Within hybrid DFT (HSE06), Se substituting for P in LaNiP (P63/mmc) (1 in 12) is found to have a DOS within ~0.4 eV of E_F of 0.343 states/eV per atom.